Computed values

According to r2SCAN+rVV10, RbMnScSe3 (Cmcm) has a magnitude of the Mn quadrupole coupling constant of 21.6 MHz, a highest Mn NQR frequency of 6.47 MHz, an electric field gradient V<sub>zz</sub> at Sc of 1.79 ×10²¹ V/m², a Sc-site field-gradient asymmetry parameter of 0.25, a magnitude of the Sc quadrupole coupling constant of 9.53 MHz and a highest Sc NQR frequency of 2.03 MHz.
According to DFT (r2SCAN), Sc<sub>5</sub>P<sub>4</sub>O (I4) has a ρλ along the worst axis of 34.1 ×10⁻¹⁶ Ω m².
At the DFT (r2SCAN) level, ZrS (zirconium monosulfide) (P6<sub>3</sub>/mmc) shows an E<sub>form</sub> of -1.75 eV per atom.
At the r2SCAN+rVV10 level, BaBeCl<sub>4</sub> (Pnna) shows an electron density-of-states effective mass of 1.5 mₑ, a N<sub>c</sub> at 300 K of 4.7e+19 cm⁻³, an energy separation between the two lowest conduction bands of 0.29 eV, a valence-band hole effective mass of 3.1 mₑ, a DOS effective mass m*<sub>DOS</sub> (holes) of 3.4 mₑ and an effective density of states in the valence band at 300 K of 1.6e+20 cm⁻³.
According to r2SCAN shifted to the HSE06 gap, LaAc(BO3)2 (C2/c) has a long-wavelength refractive index of 1.79, an ion-clamped dielectric constant of 3.20, a refractive index at 589 nm of 1.81, a long-wavelength refractive-index anisotropy of 0.068, a birefringence value (Δn) at λ = 589 nm of 0.071 and a reciprocal dispersive power of 59.
At the hybrid DFT (HSE06) level, TmPaGe<sub>2</sub>O<sub>8</sub> (I-4m2) (remark: 4f levels left out) shows a calculated smallest direct gap of 5.04 eV, a calculated band gap with SOC of 4.60 eV and a calculated E<sub>g</sub>^dir (with SOC) of 4.63 eV.
At the DFT (r2SCAN) level, Zr<sub>4</sub>Cu<sub>3</sub>Zn (P4/mmm) shows a mean atomic volume of 17.7 Å3/atom.
At the DFT (r2SCAN) level, Mo<sub>8</sub>Mn (I4/mmm) shows an avg. Bader charge (Mo) of -0.02 e and an avg. Bader charge (Mn) of 0.19 e.
At the r2SCAN shifted to the HSE06 gap level, Be<sub>2</sub>GeSiN<sub>4</sub> (I-4) shows a photon energy at which the direct absorption coefficient reaches 1 μm⁻¹ of 5.89 eV, a calculated blueshift of the absorption onset from the bandgap of 1.17 eV, a photon energy at which the direct absorption coefficient reaches 10 μm⁻¹ of 6.37 eV, an absorption coefficient at 589 nm from direct transitions of 0.00 per μm and an ideal PCE at 0.5 μm absorber thickness (direct transitions only) of 0.0 %.
According to r2SCAN+rVV10, MnAu<sub>2</sub>(CN)<sub>8</sub>·8H<sub>2</sub>O (P-1) has a 3d orbital population per Mn atom (occupied states) of 5.2, an occupied Mn 3d band centre relative to the VBM of -1.63 eV, a 5d orbital population per Au atom (occupied states) of 9.0, an occupied Au 5d band centre relative to the VBM of -7.00 eV, a 2p orbital population per C atom (occupied states) of 2.6 and an occupied C 2p band centre relative to the VBM of -5.38 eV.
According to DFT (r2SCAN), Mg<sub>5</sub>Au<sub>4</sub>Ge (P4/mmm) has a color coordinate L* of 95, a CIE a* of -1, a colour coordinate b* of 3 and a chroma C* of 3.
According to DFT (r2SCAN), ScAgIn (P6<sub>3</sub>/mmc) has an electric field gradient V<sub>zz</sub> at Sc of -2.58 ×10²¹ V/m², a Sc-site field-gradient asymmetry parameter of 0.00, a magnitude of the Sc quadrupole coupling constant of 13.7 MHz, a highest Sc NQR frequency of 2.95 MHz, an electric field gradient V<sub>zz</sub> at Ag of 8.26 ×10²¹ V/m² and an Ag-site field-gradient asymmetry parameter of 0.00.
According to r2SCAN+rVV10, Th<sub>4</sub>GeTe<sub>4</sub> (C2/m) has a DOS at the Fermi level (SOC included) of 0.43 per eV per atom.
At the DFT (r2SCAN) level, YMnFeP2 (I-4m2) (remark: With all its spins parallel, the crystal lies 11 meV per spin above this order in r2SCAN, which is far less than in the model. So its spins don't follow the model, and none of these values can be relied on) shows an average on-site plus induced spin moment μ<sub>s</sub> per Mn of 2.7 Bohr magnetons and an average on-site plus induced spin moment μ<sub>s</sub> per Fe of 1.92 Bohr magnetons.
According to r2SCAN+U+rVV10, KCuHgCl<sub>5</sub> (C2/c) has a magnitude of m<sub>s</sub>(Cu) with SOC of 0.59 Bohr magnetons.
At the DFT (r2SCAN) level, K<sub>2</sub>RhOs<sub>3</sub>O<sub>12</sub> (R-3m) shows a ⟨V<sub>Bader</sub>⟩(K) of 23.4 Å3, a ⟨V<sub>Bader</sub>⟩(Rh) of 11.2 Å3, a ⟨V<sub>Bader</sub>⟩(Os) of 9.7 Å3 and a ⟨V<sub>Bader</sub>⟩(O) of 13.9 Å3.